Simulation summary

NiHf4Si (space group No. 124), neutral antisite silicon on the nickel sublattice, 24-atom simulation cell, with respect to the elemental phases by GGA-PBEsol → energy of formation -1.27 eV
Co2ScC (space group No. 180), neutral cobalt vacancy, 36-atom simulation cell, with respect to the elemental phases by vdW-DF-cx (remark: doubtful: it includes the strain energy of another functional's geometry) → energy of formation 1.62 eV
PuO (space group No. 166), neutral interstitial plutonium, 28-atom cell, Pu-rich growth conditions by r²SCAN (remark: doubtful) → energy of formation 6.59 eV
TiIrGe (space group Pnma), neutral Ir vacancy, 24-atom cell, from the pure elements by SevenNet-0 (machine-learned potential) → energy of formation 1.02 eV
Pb2PtCaO6 (space group No. 65), neutral antisite calcium on the lead sublattice, 30-atom simulation cell, with respect to the elemental phases by vdW-DF2 (remark: doubtful: it includes the strain energy of another functional's geometry) → energy of formation -4.01 eV
YK2SbS4 (space group No. 10), neutral copper in an interstitial position, 32-atom simulation cell, with respect to the elemental phases by r²SCAN → energy of formation 1.36 eV
SnPdTe4 (space group No. 10), neutral antisite tin on the tellurium sublattice (7-fold site), 24-atom simulation cell, with respect to the elemental phases by r²SCAN → energy of formation 0.01 eV
Ir2Ca2GeSi (space group No. 99), neutral calcium vacancy (14-fold site), 24-atom simulation cell, with respect to the elemental phases by MACE-MPA-0 (machine-learned potential) → energy of formation 2.04 eV